Compound, Symmetry, System, Functional, Remark, Directional harmonic mean hole mass ⟨1/m_h*⟩⁻¹ [m_0]
GeBi3SbTe7, "P3m1, no. 156", [11-20] axis strained uniaxially by -2.4%, DFT-LDA, doubtful: the gap is so narrow that the bands may be inverted, 0.059